Calculated properties

## SbAsI6 (R3, #146), sheet, layer count 1
PET-OMAD-S+D3(BJ) (machine-learned potential) results
heat of formation: -0.51 eV per atom

## ScYF6 (Fm-3m, #225)
PET-MAD-S 1.6 (machine-learned potential) results
heat of formation: -4.35 eV per atom

## GaIn2AsP2 (Cc, #9)
DFT (LDA) results
remark: doubtful: it includes the strain energy of another functional's geometry
heat of formation: -0.25 eV per atom

## Zr3HfN4 (Pm-3m, #221)
SevenNet-0 (machine-learned potential) results
heat of formation: -1.73 eV per atom